First-principles data

crystal  space group  system  method  result
(111) cubic Ru₂WMg surface  Fm3̄m, cubic  Mg termination above Ru and, on the other side, Ru termination above W  DFT (r2SCAN)  avg. surface energy γs 2.96 J/m^2; directionally averaged mean tensile surface stress f 4.4 N/m
(0001) hexagonal MnHfGe surface  P6̄2m, hexagonal  Hf₃Ge termination above Mn₃Ge₂ and, on the other side, Mn₃Ge₂ termination above Hf₃Ge  DFT (r2SCAN)  avg. surface energy γs 2.12 J/m^2; directionally averaged mean tensile surface stress f 1.7 N/m
(0001) hexagonal Zn₃Pt₂La surface  P6/mmm, hexagonal  3 Zn termination above LaPt₂ and, on the other side, LaPt₂ termination above 3 Zn  DFT (r2SCAN)  avg. surface energy γs 1.32 J/m^2; directionally averaged mean tensile surface stress f 2.1 N/m
(111) cubic Al₁₈Mo₂Mg₃ surface  Fd3̄m, cubic  Mg termination above 3 Al and, on the other side, 3 Al termination above 3 Al and 6 Al  DFT (r2SCAN)  avg. surface energy γs 1.06 J/m^2; directionally averaged mean tensile surface stress f 2.6 N/m
RhIn2  P4/mmm  (100) surface, ending in In over RhIn and, on the other side, ending in RhIn over In  DFT (r2SCAN)  avg. surface energy γs 0.84 J/m^2; directionally averaged mean tensile surface stress f 2.3 N/m
(101̄1) rhombohedral GaSc₃O₆ surface  R3̄, rhombohedral  half a layer of Sc termination above O and O and, on the other side, half a layer of Sc termination above O and ScO₂  DFT (r2SCAN)  avg. surface energy γs 1.63 J/m^2; occupied surface-state level above the bulk VBM 0.67 eV; energy of the lowest unoccupied surface state below the CBM 0.88 eV; directionally averaged mean tensile surface stress f 1.4 N/m
(0001) trigonal Ga₂Co₃Mn surface  P3̄m1, trigonal  Ga termination above Co and Ga and, on the other side, Co termination above Ga  DFT (r2SCAN)  avg. surface energy γs 1.88 J/m^2; directionally averaged mean tensile surface stress f 1.3 N/m
(101̄0) hexagonal Au₅Sr surface  P6/mmm, hexagonal  half a layer of Au termination above 2 Au and, on the other side, half a layer of Au termination above SrAu  DFT (r2SCAN)  avg. surface energy γs 0.87 J/m^2; directionally averaged mean tensile surface stress f 1.3 N/m
(011) orthorhombic InCuTeS surface  I2₁2₁2₁, orthorhombic  Cu termination above S and, on the other side, Te termination above In  r2SCAN+rVV10  avg. surface energy γs 0.49 J/m^2; directionally averaged mean tensile surface stress f -0.1 N/m
(001) monoclinic In₃RbS₅ surface  P2/m, monoclinic  half a layer of Rb termination above S  r2SCAN+rVV10  avg. surface energy γs 0.42 J/m^2; occupied surface-state level above the bulk VBM 0.30 eV; directionally averaged mean tensile surface stress f 0.3 N/m
(101̄1) CaCu5-type Fe₅Y surface  -  Fe termination above Fe and Fe and, on the other side, YFe₂ termination above Fe  DFT (r2SCAN)  avg. surface energy γs 2.04 J/m^2; directionally averaged mean tensile surface stress f 1.3 N/m
(101̄0) hexagonal MnTaGe surface  P6̄2m, hexagonal  half a layer of Mn termination above Ge and, on the other side, half a layer of Mn termination above MnTaGe  DFT (r2SCAN)  avg. surface energy γs 2.14 J/m^2; directionally averaged mean tensile surface stress f 1.9 N/m
(110) monoclinic AlGaS₃ surface  Cc, monoclinic  S termination above Ga and, on the other side, S termination above S and Al  DFT (r2SCAN)  avg. surface energy γs 0.56 J/m^2; directionally averaged mean tensile surface stress f 0.2 N/m
La5Ag4Zn  P4/mmm  (001) surface, ending in Ag over La, Ag, La, Ag, La and Ag and, on the other side, ending in La over Zn  DFT (r2SCAN)  avg. surface energy γs 0.99 J/m^2; directionally averaged mean tensile surface stress f 0.5 N/m
(101̄0) trigonal Sn₂VNb₃C₂ surface  P3m1, trigonal  Sn (out of Nb₂Sn) termination above NbV (out of NbVSn) and 2 C and, on the other side, Sn (out of NbVSn) termination above 2 Nb (out of Nb₂Sn) and 2 C  DFT (r2SCAN)  avg. surface energy γs 1.72 J/m^2; directionally averaged mean tensile surface stress f 2.4 N/m
(010) orthorhombic Ga₄CaBaO₈ surface  Imm2, orthorhombic  Ga₂O₃ termination above Ga₂O₃ and, on the other side, BaCaO₂ termination above Ga₂O₃  DFT (r2SCAN)  avg. surface energy γs 1.36 J/m^2; occupied surface-state level above the bulk VBM 0.50 eV; energy of the lowest unoccupied surface state below the CBM 0.33 eV; directionally averaged mean tensile surface stress f -0.3 N/m
(103) tetragonal SnHgCuAgS₄ surface  I4̄, tetragonal  S termination above Sn and, on the other side, Ag termination above S  DFT (r2SCAN)  avg. surface energy γs 0.43 J/m^2; directionally averaged mean tensile surface stress f 0.2 N/m
CaMo2O4  Fd-3m  (311) surface, ending in 2 O (out of 3 O) over O and, on the other side, ending in O (out of 3 O) over Mo  r2SCAN+U  avg. surface energy γs 1.52 J/m^2; occupied surface-state level above the bulk VBM 0.57 eV; energy of the lowest unoccupied surface state below the CBM 1.19 eV; directionally averaged mean tensile surface stress f 1.2 N/m
(101̄0) hexagonal Cu₂MgY surface  P6₃/mmc, hexagonal  2 Mg termination above YCu₂ and, on the other side, YCu₂ termination above YCu₂  DFT (r2SCAN)  avg. surface energy γs 1.25 J/m^2; directionally averaged mean tensile surface stress f 1.0 N/m
(100) cubic AlTiAu₂ surface  Fm3̄m, cubic  2 Au termination above TiAl and, on the other side, TiAl termination above 2 Au  DFT (r2SCAN)  avg. surface energy γs 1.67 J/m^2; directionally averaged mean tensile surface stress f 1.8 N/m
(001) triclinic CuAg₂YF₈ surface  P1̄, triclinic  0.5 Ag (out of AgF) termination above F, F, Y, F, F, AgF and F and, on the other side, Ag₀.₅F (out of AgF) termination above F  DFT (r2SCAN)  avg. surface energy γs 0.55 J/m^2; directionally averaged mean tensile surface stress f 0.5 N/m
Ge7Si9  P1  (1-20) surface, ending in Ge3Si5 over Ge4Si4 and, on the other side, ending in Ge4Si4 over Ge3Si5  DFT (r2SCAN)  avg. surface energy γs 1.45 J/m^2; directionally averaged mean tensile surface stress f 0.3 N/m
Tb6FeSb2  P-62m  (0001) surface, ending in Tb3Fe over Tb3Sb2 and, on the other side, ending in Tb3Sb2 over Tb3Fe  r2SCAN+rVV10  avg. surface energy γs 1.32 J/m^2; directionally averaged mean tensile surface stress f 1.3 N/m
Ge3SeS2  P21/m  (001) surface, ending in S over Ge and, on the other side, ending in Se over Ge  r2SCAN+rVV10  avg. surface energy γs 0.29 J/m^2; directionally averaged mean tensile surface stress f 0.5 N/m
ZnIn2Te4  I-4  (001) surface, ending in half a plane of In over 2 Te  r2SCAN+rVV10  avg. surface energy γs 0.59 J/m^2; occupied surface-state level above the bulk VBM 0.10 eV; energy of the lowest unoccupied surface state below the CBM 0.34 eV; directionally averaged mean tensile surface stress f 0.6 N/m
BaAu2GeTe4  I222  (011) surface, ending in half a plane of Ba over Te  r2SCAN+rVV10  avg. surface energy γs 0.43 J/m^2; directionally averaged mean tensile surface stress f 0.1 N/m
(101) tetragonal AlHfSc₂C surface  P4/mmm, tetragonal  half a layer of ScHf termination above ScAlC  DFT (r2SCAN)  avg. surface energy γs 2.23 J/m^2; directionally averaged mean tensile surface stress f 1.4 N/m
MnFe3Si4  R3  (10-11) surface, ending in FeSi over Si and, on the other side, ending in FeSi over MnSi  DFT (r2SCAN)  avg. surface energy γs 1.99 J/m^2; directionally averaged mean tensile surface stress f 1.8 N/m
(001) orthorhombic ZrHfAs₂Te₂ surface  Imm2, orthorhombic  Te termination above Hf and, on the other side, Te termination above Zr  DFT (r2SCAN)  avg. surface energy γs 1.11 J/m^2; directionally averaged mean tensile surface stress f 0.8 N/m
(0001) trigonal Mo₂WSe₂S₄ surface  P3m1, trigonal  Se termination above Mo, Se, S and W and, on the other side, S termination above Mo, S and S  r2SCAN+rVV10  avg. surface energy γs 0.20 J/m^2; cleavage energy 24.8 meV/Å^2; directionally averaged mean tensile surface stress f 0.0 N/m
(111) cubic NiLaSb surface  F4̄3m, cubic  Sb termination above Ni and, on the other side, La termination above Ni  DFT (r2SCAN)  avg. surface energy γs 1.47 J/m^2; directionally averaged mean tensile surface stress f 1.5 N/m
(111) Heusler AlVCo₂ surface  -  Co termination above Al and, on the other side, V termination above Co  DFT (r2SCAN)  avg. surface energy γs 3.14 J/m^2; directionally averaged mean tensile surface stress f 2.0 N/m